## single gas-phase pair of neutral C and Tl atoms, lowest electronic state found, relative to the separated-atom limit
scalar-relativistic PBE0 results
remark: not checked against measurements
interaction energy ΔE_int at 0.5 Å: 791.3 eV
interaction energy ΔE_int at 0.6 Å: 445.2 eV
interaction energy ΔE_int at 0.7 Å: 257.1 eV

## single gas-phase pair of neutral Cr and Te atoms, lowest electronic state found, relative to the separated-atom limit
scalar-relativistic r²SCAN results
remark: not checked against measurements
interaction energy ΔE_int at 0.7 Å: 632.3 eV
interaction energy ΔE_int at 0.8 Å: 394.9 eV
interaction energy ΔE_int at 0.9 Å: 257.9 eV
interaction energy ΔE_int at 1 Å: 170.3 eV
interaction energy ΔE_int at 1.1 Å: 111.7 eV
interaction energy ΔE_int at 1.2 Å: 73.23 eV

## single gas-phase pair of neutral K and Pb atoms, lowest electronic state found, relative to the separated-atom limit
scalar-relativistic CCSD(T) results
remark: not checked against measurements; lacks spin-orbit coupling, which matters here
interaction energy ΔE_int at 1.6 Å: 21.70 eV
interaction energy ΔE_int at 1.8 Å: 10.97 eV
interaction energy ΔE_int at 2 Å: 5.578 eV
interaction energy ΔE_int at 2.2 Å: 2.634 eV
interaction energy ΔE_int at 2.4 Å: 0.792 eV
interaction energy ΔE_int at 2.6 Å: -0.261 eV

## single gas-phase pair of neutral C and Sc atoms, lowest electronic state found, relative to the separated-atom limit
scalar-relativistic Hartree-Fock results
remark: not checked against measurements
interaction energy ΔE_int at 1.4 Å: 3.258 eV
interaction energy ΔE_int at 1.5 Å: 1.818 eV

## single gas-phase pair of neutral Zn and Cd atoms, lowest electronic state found, relative to the separated-atom limit
scalar-relativistic ωB97M-V results
remark: not checked against measurements
interaction energy ΔE_int at 2.4 Å: 0.683 eV
interaction energy ΔE_int at 2.6 Å: 0.321 eV
interaction energy ΔE_int at 2.8 Å: 0.137 eV
interaction energy ΔE_int at 3 Å: 0.042 eV

## an isolated pair of neutral Mg and Mo atoms, lowest electronic state found, relative to the separate atoms
scalar-relativistic PBE0 results
remark: not checked against measurements
interaction energy ΔE_int at 0.2 Å: 9407.9 eV
interaction energy ΔE_int at 0.25 Å: 5793.8 eV
interaction energy ΔE_int at 0.3 Å: 3772.8 eV
interaction energy ΔE_int at 0.35 Å: 2590.8 eV
interaction energy ΔE_int at 0.4 Å: 1860.1 eV
interaction energy ΔE_int at 0.45 Å: 1369.7 eV

## single gas-phase pair of neutral Sc and Rb atoms, lowest electronic state found, relative to the separated-atom limit
scalar-relativistic r²SCAN results
remark: not checked against measurements
interaction energy ΔE_int at 0.6 Å: 790.9 eV
interaction energy ΔE_int at 0.7 Å: 494.6 eV
interaction energy ΔE_int at 0.8 Å: 318.4 eV
interaction energy ΔE_int at 0.9 Å: 207.1 eV
interaction energy ΔE_int at 1 Å: 136.6 eV
interaction energy ΔE_int at 1.1 Å: 92.71 eV

## single gas-phase pair of neutral C and Sb atoms, lowest electronic state found, relative to the separated-atom limit
scalar-relativistic PBE0 results
remark: not checked against measurements
interaction energy ΔE_int at 1.8 Å: -3.274 eV

## single gas-phase pair of neutral Cu and Re atoms, lowest electronic state found, relative to the separated-atom limit
scalar-relativistic LDA results
remark: not checked against measurements
interaction energy ΔE_int at 0.8 Å: 417.4 eV
interaction energy ΔE_int at 0.9 Å: 244.5 eV

## single gas-phase pair of neutral S and Xe atoms, lowest electronic state found, relative to the separated-atom limit
scalar-relativistic CCSD(T) results
remark: not checked against measurements
interaction energy ΔE_int at 0.9 Å: 242.6 eV
interaction energy ΔE_int at 1 Å: 166.3 eV
interaction energy ΔE_int at 1.1 Å: 115.0 eV
interaction energy ΔE_int at 1.2 Å: 78.95 eV
interaction energy ΔE_int at 1.3 Å: 53.40 eV
interaction energy ΔE_int at 1.4 Å: 35.59 eV

## single gas-phase pair of neutral Na and Kr atoms, lowest electronic state found, relative to the separated-atom limit
scalar-relativistic PBE0 results
remark: not checked against measurements
interaction energy ΔE_int at 1.1 Å: 53.49 eV
interaction energy ΔE_int at 1.2 Å: 38.51 eV
interaction energy ΔE_int at 1.3 Å: 27.82 eV
interaction energy ΔE_int at 1.4 Å: 19.96 eV
interaction energy ΔE_int at 1.5 Å: 14.19 eV
interaction energy ΔE_int at 1.6 Å: 10.02 eV

## an isolated pair of neutral Tc and Ba atoms, lowest electronic state found, relative to the separate atoms
scalar-relativistic MP2 results
remark: not checked against measurements
interaction energy ΔE_int at 1.5 Å: 26.48 eV

## single gas-phase pair of neutral Na and S atoms, lowest electronic state found, relative to the separated-atom limit
scalar-relativistic LDA results
remark: not checked against measurements
interaction energy ΔE_int at 0.9 Å: 61.03 eV
interaction energy ΔE_int at 1 Å: 39.82 eV
interaction energy ΔE_int at 1.1 Å: 26.81 eV
interaction energy ΔE_int at 1.2 Å: 18.39 eV
interaction energy ΔE_int at 1.3 Å: 12.58 eV
interaction energy ΔE_int at 1.4 Å: 8.300 eV

## single gas-phase pair of neutral V and I atoms, lowest electronic state found, relative to the separated-atom limit
scalar-relativistic CCSD(T) results
remark: not checked against measurements; less sure, as one determinant describes the pair poorly
interaction energy ΔE_int at 2.2 Å: -1.996 eV

## single gas-phase pair of neutral Cr and Fe atoms, lowest electronic state found, relative to the separated-atom limit
scalar-relativistic MP2 results
remark: not checked against measurements; far from CCSD(T), as second order isn't enough
interaction energy ΔE_int at 1 Å: 46.90 eV

## single gas-phase pair of neutral H and Lu atoms, lowest electronic state found, relative to the separated-atom limit
scalar-relativistic CCSD(T) results
remark: not checked against measurements
interaction energy ΔE_int at 0.7 Å: 40.49 eV
interaction energy ΔE_int at 0.8 Å: 24.35 eV
interaction energy ΔE_int at 0.9 Å: 14.78 eV
interaction energy ΔE_int at 1 Å: 8.760 eV
interaction energy ΔE_int at 1.1 Å: 4.760 eV
interaction energy ΔE_int at 1.2 Å: 2.002 eV

## single gas-phase pair of neutral Cl and Xe atoms, lowest electronic state found, relative to the separated-atom limit
scalar-relativistic LDA results
remark: not checked against measurements
interaction energy ΔE_int at 2 Å: 3.082 eV
interaction energy ΔE_int at 2.2 Å: 0.850 eV
interaction energy ΔE_int at 2.4 Å: -0.153 eV
interaction energy ΔE_int at 2.6 Å: -0.530 eV
interaction energy ΔE_int at 2.8 Å: -0.604 eV

## single gas-phase pair of neutral Na and Rb atoms, lowest electronic state found, relative to the separated-atom limit
scalar-relativistic Hartree-Fock results
remark: not checked against measurements
interaction energy ΔE_int at 3 Å: 0.416 eV

## an isolated pair of neutral Sr and In atoms, lowest electronic state found, relative to the separate atoms
scalar-relativistic CCSD(T) results
remark: not checked against measurements
interaction energy ΔE_int at 0.9 Å: 350.7 eV
interaction energy ΔE_int at 1 Å: 223.5 eV
interaction energy ΔE_int at 1.1 Å: 147.7 eV
interaction energy ΔE_int at 1.2 Å: 100.4 eV
interaction energy ΔE_int at 1.3 Å: 69.59 eV
interaction energy ΔE_int at 1.4 Å: 48.86 eV

## single gas-phase pair of neutral Mg and Xe atoms, lowest electronic state found, relative to the separated-atom limit
scalar-relativistic CCSD(T) results
remark: not checked against measurements
interaction energy ΔE_int at 0.5 Å: 1238.1 eV
interaction energy ΔE_int at 0.6 Å: 737.3 eV
interaction energy ΔE_int at 0.7 Å: 458.4 eV
interaction energy ΔE_int at 0.8 Å: 285.5 eV
interaction energy ΔE_int at 0.9 Å: 182.5 eV
interaction energy ΔE_int at 1 Å: 121.6 eV

## single gas-phase pair of neutral Be and Pd atoms, lowest electronic state found, relative to the separated-atom limit
scalar-relativistic r²SCAN results
remark: not checked against measurements
interaction energy ΔE_int at 0.9 Å: 48.39 eV
interaction energy ΔE_int at 1 Å: 27.88 eV
interaction energy ΔE_int at 1.1 Å: 15.63 eV
interaction energy ΔE_int at 1.2 Å: 8.237 eV
interaction energy ΔE_int at 1.3 Å: 3.692 eV
interaction energy ΔE_int at 1.4 Å: 0.870 eV

## an isolated pair of neutral La and Ta atoms, lowest electronic state found, relative to the separate atoms
scalar-relativistic Hartree-Fock results
remark: not checked against measurements; lacks spin-orbit coupling, which matters here
interaction energy ΔE_int at 1.1 Å: 204.6 eV
interaction energy ΔE_int at 1.2 Å: 134.6 eV
interaction energy ΔE_int at 1.3 Å: 88.98 eV
interaction energy ΔE_int at 1.4 Å: 58.89 eV
interaction energy ΔE_int at 1.5 Å: 38.57 eV
interaction energy ΔE_int at 1.6 Å: 25.08 eV

## single gas-phase pair of neutral Te and Ir atoms, lowest electronic state found, relative to the separated-atom limit
scalar-relativistic LDA results
remark: not checked against measurements
interaction energy ΔE_int at 0.9 Å: 496.9 eV
interaction energy ΔE_int at 1 Å: 313.3 eV
interaction energy ΔE_int at 1.1 Å: 199.6 eV

## an isolated pair of neutral O and I atoms, lowest electronic state found, relative to the separate atoms
scalar-relativistic MP2 results
remark: not checked against measurements
interaction energy ΔE_int at 0.5 Å: 857.2 eV
interaction energy ΔE_int at 0.6 Å: 485.5 eV
interaction energy ΔE_int at 0.7 Å: 292.6 eV
interaction energy ΔE_int at 0.8 Å: 184.1 eV
interaction energy ΔE_int at 0.9 Å: 116.5 eV
interaction energy ΔE_int at 1 Å: 70.52 eV

## an isolated pair of neutral Xe and Bi atoms, lowest electronic state found, relative to the separate atoms
scalar-relativistic CCSD(T) results
remark: not checked against measurements; lacks spin-orbit coupling, which matters here
interaction energy ΔE_int at 2 Å: 11.74 eV
interaction energy ΔE_int at 2.2 Å: 6.274 eV
interaction energy ΔE_int at 2.4 Å: 3.554 eV
interaction energy ΔE_int at 2.6 Å: 2.249 eV
interaction energy ΔE_int at 2.8 Å: 1.653 eV
interaction energy ΔE_int at 3 Å: 0.940 eV

## single gas-phase pair of neutral H and Re atoms, lowest electronic state found, relative to the separated-atom limit
scalar-relativistic LDA results
remark: not checked against measurements
interaction energy ΔE_int at 0.3 Å: 503.9 eV
interaction energy ΔE_int at 0.35 Å: 346.3 eV
interaction energy ΔE_int at 0.4 Å: 245.8 eV

## single gas-phase pair of neutral B and Mn atoms, lowest electronic state found, relative to the separated-atom limit
scalar-relativistic ωB97M-V results
remark: not checked against measurements
interaction energy ΔE_int at 0.8 Å: 51.83 eV
interaction energy ΔE_int at 0.9 Å: 29.86 eV
interaction energy ΔE_int at 1 Å: 16.87 eV
interaction energy ΔE_int at 1.1 Å: 9.370 eV
interaction energy ΔE_int at 1.2 Å: 4.983 eV
interaction energy ΔE_int at 1.3 Å: 2.432 eV

## an isolated pair of neutral Zn and I atoms, lowest electronic state found, relative to the separate atoms
scalar-relativistic r²SCAN results
remark: not checked against measurements
interaction energy ΔE_int at 2.2 Å: -1.121 eV
interaction energy ΔE_int at 2.4 Å: -1.544 eV

## single gas-phase pair of neutral Ge and Xe atoms, lowest electronic state found, relative to the separated-atom limit
scalar-relativistic ωB97M-V results
remark: not checked against measurements
interaction energy ΔE_int at 1.3 Å: 63.25 eV
interaction energy ΔE_int at 1.4 Å: 44.07 eV
interaction energy ΔE_int at 1.5 Å: 30.74 eV
interaction energy ΔE_int at 1.6 Å: 21.42 eV
interaction energy ΔE_int at 1.8 Å: 10.33 eV
interaction energy ΔE_int at 2 Å: 4.892 eV

## an isolated pair of neutral As and Y atoms, lowest electronic state found, relative to the separate atoms
scalar-relativistic MP2 results
remark: not checked against measurements; less sure, as one determinant describes the pair poorly
interaction energy ΔE_int at 1.4 Å: 30.77 eV

## single gas-phase pair of neutral I and Xe atoms, lowest electronic state found, relative to the separated-atom limit
scalar-relativistic Hartree-Fock results
remark: not checked against measurements
interaction energy ΔE_int at 1.4 Å: 86.26 eV
interaction energy ΔE_int at 1.5 Å: 62.39 eV
interaction energy ΔE_int at 1.6 Å: 45.30 eV
interaction energy ΔE_int at 1.8 Å: 24.52 eV
interaction energy ΔE_int at 2 Å: 13.64 eV
interaction energy ΔE_int at 2.2 Å: 7.489 eV

## single gas-phase pair of neutral Cr and Cu atoms, lowest electronic state found, relative to the separated-atom limit
scalar-relativistic ωB97M-V results
remark: not checked against measurements
interaction energy ΔE_int at 0.6 Å: 596.5 eV
interaction energy ΔE_int at 0.7 Å: 334.1 eV
interaction energy ΔE_int at 0.8 Å: 198.7 eV
interaction energy ΔE_int at 0.9 Å: 121.8 eV
interaction energy ΔE_int at 1 Å: 75.42 eV
interaction energy ΔE_int at 1.1 Å: 47.16 eV